DFT results

compound, system, theory, remark, shortest bond length Pd-Pd [Å], longest bond length Pd-Pd [Å], bond length Pd-As (to the adsorbate) [Å]
adsorbate-free Pd(111), "surface Pd atom (bonded to 9 Pd, and to As of the adsorbate; level with the adsorbate-free surface's top heavy atom; one of 2 alike) beside reacted AsH3 (split into As (on Pd) and 3 × H (on Pd)), coverage 0.95 per nm²", r2SCAN+rVV10, other products may be lower, 2.70, 2.91, 2.32